Relaxed structures from a DFT study of Zn on Hf's site near the interface of amorphous HfO2 on amorphous InGaZnO4

They can include metastable forms and reference structures, such as a clean host or a free molecule. Learned potentials proposed many of the starting structures, and made any amorphous part.

A periodic cell (Ga20Hf39In20O160Zn21, charge +3, net moment 1 μB), relaxed in r2SCAN:
260
Lattice="11 0 0 0 11 0 0 0 26.3517" pbc="T T T"
O 7.835 0.849 0.118
O 6.025 8.286 0.102
In 1.709 9.23 0.202
O 4.347 5.644 0.415
O 5.153 0.029 0.466
Ga 0.926 4.285 0.734
O 3.41 8.165 0.699
O 10.365 5.513 0.847
In 9.477 2.083 0.883
Zn 5.203 1.975 0.994
O 0.182 7.904 1.075
Zn 6.968 7.426 1.592
O 7.574 9.683 1.561
O 7.173 5.349 1.69
In 4.804 9.501 1.791
In 9.719 9.525 1.812
O 0.774 10.238 1.834
In 1.903 0.989 1.916
O 1.901 5.41 1.916
Zn 7.217 0.519 2.013
O 0.916 2.88 2.082
O 3.688 2.091 2.22
Ga 9.002 5.44 2.225
O 6.688 2.363 2.31
O 8.772 7.408 2.258
In 3.617 6.617 2.414
Ga 0.646 6.741 2.429
O 9.23 0.736 2.596
O 9.25 3.586 2.647
O 5.388 7.726 2.803
Zn 2.913 3.698 2.921
Zn 6.179 4.14 2.936
O 3.219 10.384 2.872
O 1.924 7.8 3.179
O 4.484 4.826 3.449
O 5.889 10.86 3.362
O 10.444 5.898 3.591
Ga 1.586 9.595 3.59
Zn 4.231 0.878 3.733
In 0.105 3.828 3.83
Zn 8.147 2.429 3.873
O 10.328 9.267 3.894
O 1.208 0.598 4.079
O 7.671 5.999 4.538
In 9.144 7.587 4.51
In 10.178 0.348 4.582
O 1.993 4.057 4.613
In 5.834 7.233 4.804
Ga 6.854 10.4 4.846
O 3.706 6.837 4.896
O 6.731 3.3 4.992
O 7.335 8.684 4.982
O 8.158 0.726 5.21
O 10.187 2.619 5.211
O 3.724 1.717 5.381
O 2.055 9.438 5.446
In 3.657 4.824 5.575
Ga 7.255 4.821 5.893
In 1.998 0.624 6.09
Zn 5.4 2.173 6.065
Ga 2.998 8.007 6.101
O 5.967 0.095 6.325
O 5.633 5.626 6.328
O 9.926 7.515 6.464
O 10.94 10.747 6.485
O 4.758 8.471 6.708
Zn 0.394 8.799 6.772
Ga 10.622 3.063 6.956
Ga 7.729 1.009 7.082
O 0.063 4.771 7.448
O 8.325 4.903 7.394
O 1.831 7.424 7.374
Ga 4.855 10.151 7.464
O 0.985 1.928 7.618
O 3.294 4.528 7.609
Ga 9.756 6.109 7.591
O 6.438 2.27 7.703
O 3.133 10.755 7.711
O 9.164 2.189 7.77
Zn 5.534 6.966 7.761
O 8.435 10.613 8.05
Zn 1.729 5.622 8.107
In 10.382 0.403 8.435
O 7.191 7.29 8.686
O 0.581 9.555 8.817
In 7.798 3.492 8.939
O 5.717 10.453 9.061
Zn 2.007 2.303 9.172
Ga 4.191 4.565 9.305
O 4.516 6.468 9.32
O 10.246 6.701 9.331
In 7.597 9.199 9.259
Ga 2.34 10.047 9.258
Zn 5.497 1.463 9.413
O 3.936 2.695 9.564
O 6.096 4.505 10.033
O 3.613 8.931 9.964
O 2.37 5.456 10.127
Ga 10.889 8.36 10.067
O 2.151 0.508 10.307
O 7.139 1.982 10.297
O 10.092 0.988 10.389
O 8.948 4.014 10.647
In 6.348 6.621 10.571
Ga 3.127 7.184 10.555
O 9.278 9.083 10.607
Ga 9.608 5.733 10.791
Ga 4.951 9.889 10.909
O 1.381 2.817 10.965
O 1.381 7.976 11.088
O 6.472 8.8 11.077
O 5.052 0.707 11.305
In 8.339 0.723 11.387
Zn 0.629 0.707 11.567
In 3.376 1.921 11.588
O 8.19 6.517 11.636
Zn 6.811 3.447 11.719
Ga 1.69 4.483 11.675
O 10.962 5.258 11.937
O 4.539 6.882 11.942
O 3.521 4.021 12.116
In 9.844 3.336 12.54
In 8.63 8.533 12.589
O 0.237 10.038 12.565
O 4.34 9.688 12.711
O 7.946 2.253 12.9
Ga 4.485 5.309 12.904
Ga 1.031 8.421 12.972
O 8.072 10.579 13.046
O 10.82 1.673 13.225
O 6.218 4.636 13.176
Zn 5.528 8.346 13.318
O 2.705 1.138 13.376
O 1.988 6.779 13.446
O 10.389 7.565 13.419
O 1.196 4.026 13.618
Zn 7.756 5.895 13.754
O 7.195 7.712 13.813
Zn 10.314 10.841 13.988
O 9.356 4.718 14.067
Hf 0.211 5.81 14.194
Zn 3.307 10.419 14.168
Hf 1.488 2.242 14.509
Hf 7.463 1.076 14.653
O 4.248 5.587 14.727
O 1.893 8.992 14.68
O 5.707 2.365 15.071
O 4.708 8.347 15.125
Hf 3.008 7.222 15.211
O 9.024 0.023 15.412
Hf 5.659 4.324 15.435
O 0.726 0.479 15.524
O 6.106 10.948 15.699
O 8.481 2.494 15.751
O 7.308 5.351 15.822
O 1.656 5.779 15.835
O 2.942 2.73 15.877
O 0.177 2.969 16.04
O 10.219 6.084 16.007
O 3.409 10.814 16.079
Hf 9.136 4.408 16.29
Hf 4.579 1.359 16.535
Hf 10.054 1.296 16.62
O 7.564 8.367 16.672
Hf 5.808 9.129 16.663
Hf 1.338 9.86 16.685
O 2.47 7.959 17.079
O 10.881 8.371 17.05
O 5.343 4.249 17.349
Hf 0.723 6.579 17.472
Hf 1.848 3.396 17.556
O 10.867 4.368 17.765
O 5.122 7.43 17.766
O 10.516 10.698 17.77
Hf 9.039 8.887 17.954
O 5.897 1.478 18.067
O 8.258 4.613 18.106
Hf 6.708 6.136 18.154
O 3.512 2.274 18.291
O 9.353 2.02 18.363
O 2.267 10.284 18.35
O 5.125 9.9 18.511
O 7.977 10.51 18.524
O 2.135 5.185 18.578
O 1.077 1.983 18.661
O 8.108 7.331 18.958
Hf 3.537 8.513 18.973
Hf 5.293 3.212 19.18
O 10.549 6.018 19.152
Hf 9.756 3.759 19.419
O 1.588 7.736 19.544
Hf 6.319 0.177 19.734
Hf 9.649 0.382 19.671
Hf 2.572 0.842 19.674
O 5.809 5.335 19.692
O 9.989 9.14 19.839
O 6.912 2.592 20.227
O 4.607 1.239 20.392
Hf 1.291 5.751 20.398
O 0.519 0.197 20.647
Zn 9.217 6.906 20.578
O 4.216 7.558 20.613
O 2.996 9.881 20.584
O 0.398 3.982 20.735
O 8.594 4.89 20.685
O 4.16 3.779 20.757
O 8.08 0.1 20.948
O 9.64 2.192 20.852
Hf 0.726 9.085 20.986
O 2.285 1.97 21.397
O 5.98 9.791 21.418
Hf 4.611 5.667 21.529
O 0.119 7.019 21.633
Hf 0.386 2.142 21.884
Hf 7.592 3.493 21.889
O 8.016 7.651 21.901
O 2.507 5.888 21.963
Hf 4.149 9.161 22.209
Hf 4.138 2.263 22.278
O 6.385 5.096 22.316
Hf 7.907 9.617 22.347
O 10.082 9.515 22.524
O 2.046 8.632 22.561
O 4.016 0.153 22.822
O 6.165 2.37 22.948
O 8.77 5.164 22.906
O 5.06 7.273 23.093
O 4.066 4.206 23.153
O 8.739 2.636 23.388
Hf 7.232 6.603 23.436
Hf 1.448 6.918 23.392
O 0.622 0.718 23.474
O 0.413 3.281 23.565
O 8.465 10.937 24.049
O 7.193 8.626 24.075
O 3.292 2.062 24.309
Hf 10.384 10.326 24.349
Hf 9.726 4.205 24.412
O 10.998 5.936 24.516
O 3.897 9.192 24.508
O 6.09 0.169 24.554
Hf 7.277 1.839 24.605
O 2.871 6.288 24.697
Hf 4.101 0.167 24.847
O 0.559 8.536 24.864
Hf 1.209 1.947 25.034
O 5.739 5.674 24.998
Hf 3.998 4.181 25.083
O 8.419 6.2 25.194
Hf 4.487 7.356 25.26
O 5.582 2.959 25.721
O 8.281 3.399 25.744
Hf 7.239 9.863 25.723
Hf 10.099 7.158 25.835
O 10.743 0.705 25.925
O 9.249 9.126 25.922
O 10.8 3.216 26.009
O 2.281 3.608 26.015
O 2.36 0.313 26.106
Zn 6.949 4.729 26.212

A periodic cell (Ga20Hf39In20O160Zn21, charge +1, net moment 1 μB), relaxed in r2SCAN:
260
Lattice="11 0 0 0 11 0 0 0 26.3517" pbc="T T T"
O 7.842 0.901 0.059
O 6.006 8.301 0.083
In 1.705 9.246 0.211
O 4.337 5.647 0.416
O 5.142 0.029 0.453
Ga 0.92 4.29 0.728
O 3.405 8.175 0.702
O 10.372 5.524 0.847
In 9.454 2.09 0.876
Zn 5.237 1.962 1.003
O 0.183 7.915 1.068
O 7.606 9.668 1.517
Zn 6.994 7.486 1.599
O 7.18 5.38 1.682
In 4.821 9.519 1.804
In 9.693 9.525 1.828
O 0.746 10.254 1.823
In 1.899 0.993 1.92
O 1.907 5.42 1.897
Zn 7.251 0.507 2.049
O 0.922 2.889 2.072
O 3.688 2.089 2.212
Ga 8.999 5.454 2.237
O 6.668 2.383 2.321
O 8.808 7.399 2.297
In 3.611 6.636 2.424
Ga 0.635 6.736 2.417
O 9.255 0.774 2.607
O 9.251 3.599 2.643
O 5.389 7.732 2.801
O 3.19 10.383 2.849
Zn 2.921 3.702 2.905
Zn 6.169 4.16 2.893
O 1.906 7.804 3.174
O 4.481 4.841 3.435
O 5.846 10.823 3.387
O 10.471 5.885 3.606
Ga 1.556 9.599 3.586
Zn 4.221 0.872 3.733
Zn 8.11 2.433 3.836
In 0.109 3.824 3.825
O 10.354 9.287 3.907
O 1.211 0.611 4.079
O 7.687 6.003 4.543
In 9.163 7.59 4.507
In 10.179 0.377 4.586
O 2.003 4.06 4.597
In 5.849 7.24 4.796
Ga 6.847 10.402 4.845
O 3.71 6.848 4.883
O 6.732 3.302 4.999
O 7.354 8.689 4.986
O 8.158 0.73 5.206
O 10.211 2.624 5.223
O 3.722 1.719 5.383
O 2.053 9.441 5.438
In 3.666 4.83 5.556
Ga 7.26 4.819 5.888
In 2.003 0.627 6.092
Zn 5.403 2.174 6.067
Ga 3.007 8.018 6.091
O 5.97 0.109 6.32
O 5.642 5.639 6.316
O 9.944 7.521 6.462
O 10.95 10.76 6.487
O 4.769 8.482 6.681
Zn 0.405 8.812 6.774
Ga 10.636 3.069 6.964
Ga 7.731 1.016 7.082
O 8.331 4.918 7.391
O 1.843 7.431 7.368
O 0.073 4.781 7.451
Ga 4.868 10.156 7.464
O 0.997 1.935 7.625
O 3.297 4.532 7.582
Ga 9.764 6.118 7.589
O 6.458 2.29 7.687
Zn 5.547 6.984 7.746
O 3.133 10.736 7.701
O 9.182 2.196 7.774
O 8.45 10.619 8.044
Zn 1.745 5.63 8.102
In 10.39 0.409 8.442
O 7.188 7.314 8.692
O 0.593 9.559 8.82
In 7.799 3.5 8.931
O 5.736 10.446 9.034
Zn 2.021 2.306 9.18
Ga 4.201 4.569 9.277
O 4.504 6.471 9.274
O 10.248 6.711 9.329
In 7.554 9.238 9.266
Ga 2.366 10.037 9.265
Zn 5.497 1.428 9.437
O 3.933 2.716 9.554
O 6.1 4.519 10.026
O 3.636 8.933 9.986
O 2.378 5.443 10.124
Ga 10.885 8.373 10.068
O 2.153 0.508 10.294
O 7.168 2 10.28
O 10.093 0.973 10.403
O 8.985 4.016 10.623
In 6.329 6.644 10.565
Ga 3.139 7.181 10.552
O 9.27 9.087 10.603
Ga 9.615 5.739 10.785
O 1.358 2.801 10.972
O 1.378 7.965 11.078
O 6.478 8.829 11.098
Ga 4.902 9.89 11.085
O 5.056 0.713 11.298
In 8.318 0.713 11.372
Zn 0.643 0.714 11.569
In 3.401 1.895 11.58
O 8.181 6.499 11.627
Zn 6.787 3.416 11.701
Ga 1.692 4.466 11.667
O 10.972 5.263 11.933
O 4.542 6.798 11.889
O 3.497 3.975 12.152
In 9.845 3.323 12.512
In 8.584 8.512 12.562
O 0.284 10.046 12.571
O 4.193 9.469 12.758
O 7.939 2.239 12.9
Ga 4.483 5.273 12.891
Ga 1.046 8.414 12.963
O 8.104 10.575 13.05
O 10.8 1.665 13.239
O 6.213 4.595 13.175
O 2.687 1.125 13.369
O 1.988 6.772 13.441
O 10.385 7.567 13.395
Zn 5.506 8.307 13.43
O 1.177 4.015 13.621
Zn 7.752 5.867 13.733
O 7.2 7.684 13.829
Zn 10.278 10.82 13.956
O 9.359 4.702 14.051
Hf 0.209 5.809 14.172
Zn 3.31 10.404 14.154
Hf 1.478 2.226 14.498
Hf 7.458 1.065 14.649
O 4.253 5.583 14.713
O 1.86 8.961 14.722
O 5.7 2.346 15.078
Hf 3 7.22 15.219
O 4.711 8.299 15.271
O 9.015 0.002 15.413
Hf 5.655 4.315 15.428
O 0.718 0.469 15.528
O 8.476 2.477 15.745
O 6.115 10.922 15.713
O 7.312 5.322 15.8
O 1.657 5.763 15.83
O 2.935 2.72 15.873
O 0.167 2.959 16.039
O 10.22 6.072 15.994
O 3.393 10.818 16.065
Hf 9.14 4.394 16.274
Hf 4.572 1.347 16.536
Hf 10.05 1.279 16.608
Hf 5.824 9.121 16.725
Hf 1.329 9.845 16.679
O 7.53 8.218 16.773
O 2.454 7.93 17.101
O 10.866 8.355 17.067
O 5.333 4.259 17.342
Hf 1.843 3.387 17.547
Hf 0.72 6.561 17.463
O 10.868 4.359 17.763
O 10.507 10.688 17.767
O 5.114 7.451 17.873
Hf 9.04 8.852 17.995
O 5.903 1.489 18.064
O 8.264 4.623 18.092
Hf 6.738 6.178 18.159
O 3.514 2.274 18.288
O 2.265 10.275 18.345
O 9.348 2.012 18.352
O 5.099 9.933 18.527
O 7.955 10.475 18.503
O 1.079 1.968 18.648
O 2.134 5.175 18.576
O 8.133 7.313 19.042
Hf 3.529 8.506 18.985
O 10.553 6.009 19.148
Hf 5.298 3.23 19.17
Hf 9.747 3.756 19.415
O 1.589 7.734 19.566
Hf 6.316 0.193 19.734
Hf 9.659 0.378 19.658
Hf 2.578 0.836 19.669
O 5.822 5.345 19.69
O 9.994 9.153 19.84
O 6.922 2.609 20.214
O 4.611 1.248 20.391
Hf 1.291 5.747 20.395
O 0.524 0.197 20.638
Zn 9.235 6.866 20.647
O 4.208 7.568 20.638
O 2.989 9.891 20.593
O 0.398 3.978 20.725
O 8.617 4.876 20.707
O 9.657 2.176 20.835
O 4.167 3.789 20.753
O 8.082 0.101 20.924
Hf 0.726 9.091 20.998
O 2.288 1.978 21.38
O 5.979 9.806 21.421
Hf 4.613 5.676 21.529
O 0.111 7.008 21.635
Hf 0.391 2.139 21.878
Hf 7.571 3.514 21.889
O 8.014 7.667 21.918
O 2.504 5.885 21.961
Hf 4.147 9.172 22.22
Hf 4.139 2.268 22.28
O 6.385 5.12 22.321
Hf 7.902 9.635 22.351
O 10.098 9.513 22.51
O 2.047 8.627 22.558
O 4.015 0.164 22.82
O 6.153 2.377 22.924
O 8.766 5.2 22.919
O 5.058 7.288 23.101
O 4.068 4.215 23.152
O 8.732 2.66 23.37
Hf 1.454 6.916 23.402
O 0.632 0.721 23.46
Hf 7.214 6.64 23.455
O 0.41 3.283 23.556
O 8.477 10.948 24.009
O 7.181 8.655 24.073
O 3.29 2.068 24.302
Hf 10.38 10.328 24.343
Hf 9.728 4.211 24.406
O 6.094 0.184 24.545
O -0.001 5.936 24.512
O 3.887 9.205 24.502
Hf 7.281 1.851 24.611
O 2.868 6.293 24.695
Hf 4.109 0.179 24.854
O 0.576 8.532 24.857
Hf 1.207 1.945 25.03
O 5.732 5.688 25.002
Hf 4.002 4.187 25.086
O 8.418 6.234 25.187
Hf 4.486 7.377 25.278
O 5.574 2.959 25.712
O 8.275 3.445 25.721
Hf 10.109 7.176 25.828
Hf 7.248 9.889 25.75
O 10.748 0.704 25.901
O 9.261 9.127 25.87
O 10.79 3.214 26.004
O 2.271 3.617 25.999
O 2.359 0.324 26.102
Zn 6.958 4.772 26.216

A periodic cell (Ga20Hf39In20O160Zn21), relaxed in r2SCAN:
260
Lattice="11 0 0 0 11 0 0 0 26.3517" pbc="T T T"
O 7.887 0.977 0.043
O 6.009 8.378 0.064
In 1.683 9.301 0.207
O 4.297 5.721 0.436
O 5.16 0.075 0.473
Ga 0.89 4.296 0.741
O 3.396 8.265 0.681
In 9.516 2.108 0.897
O 10.364 5.546 0.853
Zn 5.227 2.01 0.997
O 0.177 7.949 1.109
Zn 6.981 7.47 1.532
O 7.61 9.72 1.513
O 7.171 5.387 1.67
In 4.832 9.543 1.811
In 9.688 9.551 1.848
O 0.75 10.279 1.848
In 1.902 1.017 1.935
Zn 7.249 0.55 2.039
O 0.799 2.83 2.032
O 1.82 5.353 2.007
O 3.674 2.133 2.223
Ga 8.985 5.481 2.221
In 3.615 6.59 2.231
O 6.638 2.392 2.35
O 8.78 7.424 2.29
Ga 0.633 6.764 2.462
O 9.254 0.804 2.624
O 9.232 3.63 2.642
O 5.365 7.723 2.758
Zn 2.939 3.743 2.929
Zn 6.166 4.185 2.871
O 3.208 10.419 2.856
O 1.961 7.809 3.146
O 5.854 10.836 3.394
O 4.498 4.87 3.468
O 10.447 5.916 3.63
Ga 1.607 9.599 3.583
Zn 4.244 0.908 3.73
Zn 8.119 2.439 3.833
In 0.106 3.847 3.803
O 10.329 9.288 3.92
O 1.226 0.608 4.097
O 7.668 5.987 4.52
In 9.126 7.596 4.503
In 10.193 0.38 4.588
O 1.994 4.005 4.619
In 5.803 7.19 4.733
Ga 6.848 10.384 4.846
O 3.686 6.839 4.947
O 6.761 3.275 5.024
O 7.302 8.656 4.991
O 8.172 0.701 5.213
O 10.211 2.634 5.207
O 3.737 1.717 5.397
O 2.057 9.432 5.449
In 3.653 4.826 5.562
Ga 7.264 4.814 5.879
In 2.018 0.626 6.099
Zn 5.421 2.173 6.067
Ga 3.011 8.021 6.139
O 5.985 0.108 6.323
O 5.646 5.617 6.316
O 9.931 7.533 6.461
O 10.961 10.767 6.497
O 4.765 8.493 6.715
Zn 0.4 8.821 6.762
Ga 10.643 3.071 6.946
Ga 7.743 1.01 7.076
O 0.078 4.785 7.431
O 8.338 4.919 7.381
O 1.829 7.446 7.411
Ga 4.888 10.164 7.474
O 1.003 1.941 7.627
O 3.284 4.502 7.584
Ga 9.768 6.119 7.577
O 6.466 2.277 7.696
Zn 5.587 6.987 7.714
O 3.153 10.747 7.721
O 9.192 2.198 7.77
O 8.474 10.624 8.049
Zn 1.746 5.625 8.096
In 10.407 0.421 8.451
O 7.215 7.298 8.69
O 0.624 9.581 8.828
In 7.797 3.504 8.917
O 5.772 10.443 9.036
Zn 2.041 2.315 9.169
O 4.507 6.484 9.226
In 7.579 9.226 9.246
Ga 4.209 4.574 9.262
O 10.265 6.7 9.32
Ga 2.401 10.042 9.287
Zn 5.496 1.408 9.437
O 3.949 2.713 9.564
O 6.101 4.529 10.011
Ga 10.919 8.36 10.039
O 2.405 5.421 10.103
O 3.664 8.958 10.059
O 2.161 0.517 10.305
O 7.152 2.018 10.278
O 10.078 0.977 10.417
Ga 3.165 7.169 10.522
O 9.008 4.013 10.595
In 6.329 6.648 10.561
O 9.307 9.073 10.576
Ga 9.633 5.733 10.78
O 1.36 2.797 10.962
O 1.409 7.947 11.047
O 6.539 8.814 11.089
Ga 4.963 9.852 11.158
O 5.059 0.688 11.312
In 8.284 0.712 11.356
Zn 0.645 0.712 11.564
In 3.41 1.894 11.58
Ga 1.718 4.456 11.646
O 8.19 6.479 11.63
Zn 6.758 3.415 11.697
O 4.544 6.784 11.832
O 0.009 5.255 11.906
O 3.508 3.974 12.162
In 9.839 3.288 12.467
In 8.618 8.499 12.516
O 0.324 10.03 12.563
O 7.907 2.221 12.888
Ga 4.463 5.312 12.886
Ga 1.101 8.394 12.934
O 4.373 9.474 12.886
O 8.047 10.549 13.01
O 10.792 1.646 13.23
O 6.194 4.597 13.16
O 10.434 7.557 13.341
O 2.678 1.137 13.369
O 2.062 6.77 13.421
O 1.201 3.998 13.623
Zn 7.788 5.851 13.727
Zn 5.692 8.481 13.751
O 7.345 7.702 13.905
Zn 10.287 10.788 13.932
O 9.402 4.666 13.992
Hf 0.262 5.809 14.112
Zn 3.338 10.446 14.135
Hf 1.455 2.222 14.516
Hf 7.408 1 14.623
O 4.287 5.597 14.72
O 1.961 8.966 14.677
O 5.64 2.297 15.088
Hf 3.097 7.274 15.244
Hf 5.675 4.277 15.376
O 8.968 10.922 15.355
O 0.664 0.435 15.504
O 4.836 8.29 15.499
O 8.445 2.407 15.692
O 7.356 5.222 15.695
O 1.681 5.833 15.807
O 6.101 10.861 15.753
O 2.869 2.724 15.918
O 10.245 6.024 15.898
O 0.092 2.922 16.036
O 3.298 10.862 16.045
Hf 9.227 4.323 16.214
Hf 9.976 1.213 16.551
Hf 4.546 1.3 16.564
Hf 1.395 9.848 16.62
O 10.953 8.361 16.857
O 7.629 7.776 17.009
Hf 6.096 9.099 17.017
O 2.511 7.93 17.119
O 5.427 4.359 17.339
Hf 0.666 6.513 17.394
Hf 1.745 3.373 17.587
O 10.387 10.608 17.725
O 10.86 4.483 17.855
O 8.269 4.521 17.974
O 5.227 7.49 18.043
Hf 9.227 8.711 18.008
O 5.906 1.516 18.059
Hf 6.759 6.017 18.054
O 9.24 1.877 18.307
O 3.479 2.29 18.309
O 7.598 10.058 18.297
O 2.183 10.281 18.358
O 4.943 10.013 18.516
O 2.095 5.21 18.57
O 0.985 1.939 18.679
O 9.854 6.787 18.681
Hf 3.517 8.509 18.978
Hf 5.301 3.244 19.197
Hf 9.713 3.627 19.333
O 8.52 7.018 19.271
Hf 9.826 0.357 19.648
O 1.494 7.697 19.554
Hf 6.312 0.198 19.696
Hf 2.604 0.813 19.702
O 5.885 5.324 19.689
O 10.017 9.248 19.825
O 6.913 2.617 20.232
O 4.617 1.263 20.394
Hf 1.361 5.773 20.449
O 0.378 4.061 20.647
O 8.745 4.721 20.61
O 4.15 7.546 20.638
O 2.988 9.876 20.588
O 8.125 0.036 20.717
O 0.622 0.172 20.666
O 9.776 2.091 20.783
O 4.183 3.827 20.779
Hf 0.719 9.084 21.013
Zn 9.218 6.485 21.277
O 2.317 2.028 21.364
O 5.976 9.858 21.396
Hf 4.635 5.713 21.558
O 0.106 6.939 21.65
Hf 0.437 2.21 21.882
Hf 7.572 3.659 21.857
O 7.913 7.723 21.901
O 2.504 5.861 21.993
Hf 4.147 9.193 22.248
Hf 4.167 2.319 22.326
O 6.419 5.238 22.279
Hf 7.899 9.656 22.288
O 2.04 8.62 22.549
O 10.117 9.509 22.493
O 4.035 0.188 22.825
O 6.178 2.439 22.925
O 8.702 5.353 23.094
O 5.025 7.377 23.094
O 4.109 4.256 23.208
O 8.778 2.74 23.269
O 0.624 0.785 23.442
O 0.465 3.362 23.537
Hf 1.443 6.945 23.466
Hf 7.165 6.718 23.594
O 8.502 0.052 23.939
O 7.206 8.776 24.056
O 3.279 2.073 24.297
Hf 10.371 10.385 24.331
Hf 9.743 4.24 24.367
O 10.954 5.998 24.533
O 3.876 9.241 24.512
O 6.108 0.27 24.57
Hf 7.337 1.911 24.559
O 2.86 6.326 24.686
Hf 4.12 0.203 24.868
O 5.795 5.782 24.889
O 0.583 8.573 24.853
Hf 1.237 1.984 25.028
Hf 4.013 4.309 25.178
Hf 4.493 7.386 25.336
O 8.316 6.514 25.397
O 8.257 3.529 25.637
O 5.564 3.052 25.75
Hf 7.262 9.965 25.756
O 10.789 0.724 25.89
Hf 10.082 7.233 25.872
O 9.295 9.247 25.877
O 10.78 3.24 25.974
O 2.266 3.646 26.02
O 2.376 0.372 26.121
Zn 6.894 4.822 26.195
